## Pm-3n V3Ge(100)/P4/nmm BaZrN2(001)
r2SCAN+rVV10 results
remark: this method failed a lab check: work of separation
work of separation: 1.94 J/m²